With PBEsol, we obtain for ZrY5Sb6 [C2/m] a K_0 of 71 GPa.

Calculations on Pb substituting for Mg (Pb_Mg) in GaMg [Cmcm] (sublattice concentration 1/12) with PBEsol yield a substitutional energy of 0.74 eV.

Calculations on PbAlCa4Ba2 [P-1] with r2SCAN yield an average distance d_avg from Pb to the 9 nearest atoms of 3.512 Å.

Calculations on NbTaSc2Ge2 [P-4m2] with PBEsol+DMFT yield a largest persistent d-electron local moment in the paramagnet of 0.109 μ_B, a maximum instantaneous local moment of a d shell of 1.705 μ_B and a QP mass enhancement of 1.018.

With PBEsol, we obtain for the (1 1 0) surface plane of InNbHf [I4mm] (12.5 Å slab) a density of electronic states g(E) within roughly 0.2 eV on either side of the Fermi level of 1.385 states/eV per atom.

Calculations on a slab cut parallel to the (010) plane of CuAg5 (~8 Å thick ({11-20} of the parent hexagonal lattice)) with BEEF-vdW yield a workfunction of 4.40 eV.

With vdW-DF-cx, we obtain for the (0 1 0) surface plane of RhMo2Ta3 [Cmmm] (6.7 Å slab) (remark: doubtful: it includes the strain energy of another functional's geometry) a surface energy σ of 3.64 J/m2.

Calculations on Hg substituting for Au (next to 2 Au, 3 In and 4 Sb) in Au4In3Sb [Pmm2] (25% Hg) with WC yield a density of electronic states g(E) within roughly 0.4 eV on either side of the Fermi level of 0.381 states/eV per atom.

With HSE06, we obtain for the (010) surface of Cd5S3SeTe [Imm2] (6.4 Å film) an avg. NN distance r_NN of 2.543 Å, a slab thickness between the outermost nuclei of 5.024 Å and a shortest nearest-neighbor distance of 2.480 Å.

Calculations on Al2Co3Ti [P4/mmm] with r2SCAN yield a density of electronic states g(E) within roughly 0.4 eV on either side of the Fermi level of 0.402 states/eV per atom, a near-E_F spin polarization of 55.72 % and a maximum local spin moment of 0.776 μ_B.

Calculations on a neutral Co antisite on the Al site (Co_Al) (next to 6 Al, 4 Co, 2 Ni and 2 Rh) in Al6Ni3Co2Rh [Amm2] (24-site supercell, all Δμ = 0 relative to the elemental phases) with HSE06 (remark: doubtful: it includes the strain energy of another functional's geometry) yield a formation enthalpy of -0.39 eV.

With PBEsol, we obtain for the neutral Cu interstitial (Cu_i) in galena (PbS) [Fm-3m] (lead-rich, 32 atoms/cell) a formation enthalpy of 1.13 eV.

Calculations on In substituting for Zn (In_Zn) in ZnPtBa [P6_3/mmc] (sublattice concentration 1/12) with HSE06 yield a substitutional energy of 0.12 eV.

Calculations on Mg2C3 [P21/c] with HSEsol yield a calculated largest energy gap near the Fermi level of 2.378 eV and a calculated HOMO-LUMO gap of 2.378 eV.

With r2SCAN, we obtain for a neutral Fe vacancy defect (Vac_Fe) (next to 2 Co and 6 Fe) in CoFe8 [I4/mmm] (periodic cell with 27 atoms) a density of electronic states g(E) within roughly 0.4 eV on either side of the Fermi level of 0.667 states/eV per atom, a near-E_F spin polarization of -58.69 %, a total spin moment per cell of 66.17 μ_B and a maximum local spin moment of 2.919 μ_B.

With PBEsol, we obtain for a slab cut parallel to the (010) plane of GdSi (~8 Å thick) a net magnetic moment μ of 3.67 μB per atom.

Calculations on the (1 0 0) surface plane of Nb2ZrHfSi2 [I4mm] (5.7 Å slab) with HSE06 yield a density of electronic states g(E) within roughly 0.2 eV on either side of the Fermi level of 0.722 states/eV per atom.

With HSE06, we obtain for a neutral Au interstitial in RbAuS2O8 [P-1] (36-atom cell) a largest displacement magnitude among host-lattice atoms of 0.580 Å.

Calculations on the (10-10) surface plane of MgSr5 [R32] (8.1 Å slab) with vdW-DF-C09 (remark: doubtful: it includes the strain energy of another functional's geometry) yield a surface energy σ of 0.62 J/m2.

Calculations on the (010) surface of Si3CSn2 [Cm] (5.8 Å film) with HSE06 yield a workfunction of 4.96 eV.

Calculations on a 2D slab of TeAsI [P2_1/m] (N = 3 layers) with rMS-RPBEl yield an ionisation energy of 5.30 eV.

Calculations on InCaCsBr6 [P312] with SG4 yield a calculated largest energy gap near the Fermi level of 2.949 eV and a calculated HOMO-LUMO gap of 2.949 eV.

With r2SCAN, we obtain for PdRu4Si5 [P4/mmm] a lattice parameter a of 2.918 Å, a lattice constant c of 14.89 Å, a density of 8.526 g cm⁻³, an avg. NN distance r_NN of 2.533 Å and a shortest nearest-neighbor distance of 2.521 Å.

With PBEsol, we obtain for Co5WTiTa5 [Cm] (remark: not the ground state) an average distance d_avg from Ti to the 14 nearest atoms of 2.804 Å and an average distance d_avg from Ta to the 14 nearest atoms of 2.826 Å.

With r2SCAN, we obtain for Mn3Co2 [C2/c] a formation enthalpy of 0.40 eV/atom.

Calculations on Ga2ZnPdLa [I-4m2] with PBEsol yield an atomic volume of 19.1 Å3/atom.

With AM05+U, we obtain for Ge substituting for B (Ge_B) in SrB2PtO6 [R-3] (sublattice concentration 1/8) a total spin moment per cell of 1 μ_B and a maximum local spin moment of 0.563 μ_B.

Calculations on In2CuPd3 [P4/mmm] with BEEF-vdW yield a density of electronic states g(E) within roughly 0.2 eV on either side of the Fermi level of 0.380 states/eV per atom.

With HSE06, we obtain for a neutral Ti vacancy defect (Vac_Ti) in Al2Ti6N [Fm-3m] (36-site supercell, all Δμ = 0 relative to the elemental phases) (remark: doubtful: it includes the strain energy of another functional's geometry) a formation enthalpy of 2.41 eV.

With r2SCAN, we obtain for the (100) surface of Sc5AsSe5 [C2/m] (17.1 Å film) a workfunction of 3.64 eV.

With PBEsol, we obtain for Mg substituting for Ti (Mg_Ti) (site 2 of 4) in Zn2NbTi9 [P4/mmm] (sublattice concentration 1/18) a density of electronic states g(E) within roughly 0.4 eV on either side of the Fermi level of 1.273 states/eV per atom.

With r2SCAN, we obtain for a neutral Ge antisite on the Si site (Ge_Si) (site 1 of 8) in SnGe5Si8 [R3m] (periodic cell with 42 atoms) a density of electronic states g(E) within roughly 0.4 eV on either side of the Fermi level of 0.076 states/eV per atom.